ωB97M-V//ωB97X-D3(BJ) gives the gas-phase dissociation Cr(acac)2⁺ → Cr(acac)⁺ + acac (acac: acetylacetonato) (remark: not checked against measurements) a dissociation energy D_0 of 4.35 eV.
optB88-vdW//PBE0-D3(BJ) gives the gas-phase reaction Al(Me-amd)Cl2 → AlCl2 + Me-amd (Me-amd: N,N'-dimethylacetamidinate) (remark: not checked against measurements) a 298 K enthalpy of reaction of 479.6 kJ/mol.
harmonic transition-state theory on RPBE//rev-vdW-DF2 predicts that Ni(PF3)4* → Ni(PF3)3* + PF3* on the Al/Ni-terminated NiAl(110) surface with 12.2 preadsorbed Al atoms/nm² (supercell area of 1.64 nm²) (remark: may be too fast, as any rise to the separated fragments isn't counted; the reactant is unbound in this method, so this means little) has a log10 of the forward rate coefficient in s⁻¹ at 200 °C of -4.0, a log10 of the forward rate coefficient in s⁻¹ at 300 °C of -1.0 and a log10 of the forward rate coefficient in s⁻¹ at 400 °C of 1.0.
hybrid DFT (HSE06) gives S on Sn's site in free-standing monolayer 1T-SnS2 (remark: not checked against measurements) a formation energy when neutral (from α-S and α-Sn) of 3.41 eV, an energy of formation when neutral, tin-rich environment of 4.09 eV and an energy of formation when neutral, sulfur-rich environment of 2.05 eV.
HSE06 on r2SCAN+rVV10 geometries gives a slab model of the orthorhombic Pca21 HfO2 (010) surface (free-standing, 6 cation layers) (polar c axis, coverage of 1 H2O per 26 Å² on each face) (remark: the same calculation in r2SCAN+rVV10 missed its lab check) a surface energy σ (mean of both faces, relative to the crystal and free H2O at 0 K) of 0.81 J m⁻² and a mean H2O uptake energy per molecule, relative to the adsorbate-free film (negative if downhill) of -1.831 eV.
ωB97M-V//ωB97X-D3(BJ) predicts that the gas-phase dissociation MoI⁻ → Mo + I⁻ (remark: not checked against measurements) has a dissociation energy D_0 of 1.03 eV.
PBE0-D3(BJ) predicts that the gas-phase reaction Sn(nPr)4 → Sn(nPr)3 + nPr has a bond dissociation energy at 298 K (as an enthalpy) of 268.5 kJ/mol and a reaction entropy at 298 K and 1 bar of 231 J/(mol K).
HSE06-D3(BJ)//r2SCAN+rVV10 predicts that the reaction H* + H* → H2(g) (recombinative desorption) at two neighbouring atoms of a step's edge (Si-H and Ge-H) on stepped H-covered Si(001)-(2×1) with SB steps of the nonrebonded type (4.73 nm² supercell) (remark: not checked against measurements; a state with two lone dangling bonds may have a lower, spin-polarized form; its electronic state is in doubt) has a reaction energy ΔEr to the isolated products of 2.06 eV.
harmonic transition-state theory on optB88-vdW//rev-vdW-DF2 predicts that N(CH3)3* dissociation to CH3N(CH2)CH3* + H* at the (111) surface of platinum (remark: the same calculation in rev-vdW-DF2 missed its lab check on barriers) has a log10 of the forward rate coefficient in s⁻¹ at 200 °C of 8.1, a log10 of the forward rate coefficient in s⁻¹ at 300 °C of 9.3, a log10 of the forward rate coefficient in s⁻¹ at 400 °C of 10.2, a 300 °C reverse rate constant per site at unit coverages, log10(k/s⁻¹) of 8.2 and a log10 of the reactive sticking probability at 300 °C of 0.0.
ωB97M-V/SMD//B3LYP-D4 gives the aqueous cleavage of the Si-C bond of Si(OH)F2-CH2SiH3 (a cluster model of SiC or SiCO) by water (3 further explicit waters, in pure water, associative path) (remark: this method missed its lab check) a Gibbs free energy of association of the separated reactants into the reactant complex at 25 °C of 12.6 kJ/mol, a G(adduct intermediate) − G(separated reactants) at 25 °C of 33.5 kJ/mol, a Gibbs free energy of TS2 (Si–C bond cleavage with 2 H transfers) relative to the separated reactants at 25 °C of 160.2 kJ/mol and a product-complex free energy at 25 °C, referenced to the free reactants of -64.3 kJ/mol.
r2SCAN+rVV10 gives B3-type GaN with Sc at 58.3% cation-site occupancy (0 GPa, Sc28Ga20N48 quasirandom supercell, single configuration) an effective coordination number of Ga of 4.0, an average bond length of Ga of 1.977 Å, an effective coordination number of Sc of 4.0, an average bond length of Sc of 2.085 Å, an effective coordination number of N of 3.9 and an average bond length of N of 2.033 Å.
DFT-PBEsol predicts that the solute element Mn at the (100)-oriented free surface of copper (Fm-3m) (one terrace-adsorbed Mn atom per 7.6 Å of ledge, on an unreconstructed vicinal (9 -1 1) face with ledges along [011] and terraces 11.4 Å across) has a μ(Mn) of 4.2 Bohr magnetons.
DFT (r2SCAN) predicts that silicon dioxide (P3_121) (α-quartz polymorph, unconfined uniaxial compression parallel to [0001]) has a transverse strain perpendicular to the loading direction and to [2-1-10] at 0.8% compressive strain of 0.1 %, a transverse strain perpendicular to the loading direction and to [2-1-10] at 2% compressive strain of 0.3 %, a transverse strain perpendicular to the loading direction and to [2-1-10] at 4% compressive strain of 0.7 %, a transverse strain perpendicular to the loading direction and to [2-1-10] at 6% compressive strain of 1.3 %, a transverse strain perpendicular to the loading direction and to [2-1-10] at 8% compressive strain of 2.1 % and a transverse strain perpendicular to the loading direction and to [2-1-10] at 10% compressive strain of 3.0 %.
harmonic transition-state theory on r2SCAN+rVV10//rev-vdW-DF2 predicts that *SiClN(CH3)2 → *SiN(CH3)2 + *Cl on TaSi2(10-12) (Si-terminated) (remark: the same calculation in rev-vdW-DF2 missed its lab check on barriers) has a log10 of the forward rate coefficient in s⁻¹ at 200 °C of 4.8, a log10 of the forward rate coefficient in s⁻¹ at 300 °C of 6.4, a log10 of the forward rate coefficient in s⁻¹ at 400 °C of 7.4 and a 300 °C reverse rate constant per site at unit coverages, log10(k/s⁻¹) of 3.4.
PBEsol on HSE06 geometries predicts that the Be_Si defect in silicon (charge -1, spin 1/2, about C3v symmetry, nucleus: Si with 1 Be at 2.20 Å and 3 Si at 2.35 to 2.37 Å, 3.65 Å from the atom with the most spin, mean of 3 alike) (remark: probably depends on the cell's size) has a Voronoi atomic spin population ρ of 0.020 electrons.
rev-vdW-DF2//r2SCAN+rVV10 gives the reaction Zn* + Cl* + H(Me2amd)(g) → Zn(Me2amd)* + HCl(g) (Me2amd = N,N'-dimethylacetamidinate) at a top Zn atom (originally bonded to 4 Cl) on δ-ZnCl2(100) surface (1.82 nm² supercell) (remark: not checked against measurements) a reaction energy of the ligand uptake step of 0.27 eV.
scalar-relativistic r2SCAN predicts that a two-atom system of uncharged Na and I in free space (spin treatment: unrestricted, state: lowest found) has a net number of unpaired electrons at 0.5 Å of 2, a net number of unpaired electrons at 0.6 Å of 0.00, a net number of unpaired electrons at 0.7 Å of 0.00, a net number of unpaired electrons at 0.8 Å of 0.00, a net number of unpaired electrons at 0.9 Å of 0.00 and a net number of unpaired electrons at 1 Å of 0.00.
PBEsol on HSE06 geometries gives the mean line of the regular Zn atoms inside the amorphous InGaZnO4 in a stack of amorphous Al2O3 on amorphous InGaZnO4 (remark: one small model of the interface) a std. dev. over atoms of the initial-state Zn 2p BE shift of 0.21 eV.
DFT-PBEsol gives Li/V co-doped rocksalt AlN with 16.7% Li and 16.7% V on the cation sites (0 GPa, Al32Li8V8N48 quasirandom supercell, single configuration) (remark: not checked against measurements) a lattice parameter a of 4.069 Å.
r2SCAN + Boltzmann transport with a constant relaxation time predicts that Y2Au2Sn intermetallic (P4_2/mnm) (cell and coordinates from the r²SCAN meta-GGA) (remark: this method missed its lab check on Hall coefficients for a constant mean free path; so anisotropic that a polycrystal's value can lie far from the mean) has an ordinary RH (B ∥ a, B → 0, 295 K) of -2.95 ×10⁻¹⁰ m³/C, a low-field ordinary RH (295 K, H ∥ c) of 3.66 ×10⁻¹⁰ m³/C and an orientationally averaged weak-field ordinary Hall coefficient at 295 K of -0.745 ×10⁻¹⁰ m³/C.
r2SCAN+rVV10 predicts that polar orthorhombic ZrO2 (space group 29) with cation-site Zn at 6.25% and compensating O vacancies on 3.12% of the O sublattice (stress-free, one Zr30Zn2O62 SQS, homogeneous ferroelectric reversal, oxygen shifting across the cation planes via the Pbcm phase) (remark: includes an atom's hop to another site) has an average anion displacement relative to the cations of 0.783 Å and an average dynamical charge per anion along the switching path of -2.01 e.
HSE06 + transition-state theory with r2SCAN prefactors predicts that a doubly H-occupied O vacancy in amorphous indium gallium oxide (In/Ga = 1/5) (site-averaged value) (remark: a learned potential made the glass; not checked against measurements) has a log10 rate constant (s⁻¹) at 100 °C for M–H → M′–H transfer over the lowest barrier, q = 0 of -0.1, a log10 rate constant (s⁻¹) at 250 °C for M–H → M′–H transfer over the lowest barrier, q = 0 of 3.6 and a log10 rate constant (s⁻¹) at 400 °C for M–H → M′–H transfer over the lowest barrier, q = 0 of 5.7.
CCSD(T)//ωB97X-D3(BJ) predicts that the gas-phase DI channel e⁻ + MoOCl(OH) → 2e⁻ + MoO(OH)⁺ + Cl (remark: not checked against measurements; some of this molecule's thresholds have a large triples correction) has a 0 K thermochemical limit for the reaction of 12.27 eV.
harmonic transition-state theory on RPBE//rev-vdW-DF2 gives the reaction CHCCC* → CHC* + C2* on Mo(321) a log10 of the forward rate coefficient in s⁻¹ at 200 °C of 9.2, a log10 of the forward rate coefficient in s⁻¹ at 300 °C of 9.9, a log10 of the forward rate coefficient in s⁻¹ at 400 °C of 10.4 and a 300 °C reverse rate constant per site at unit coverages, log10(k/s⁻¹) of 1.9.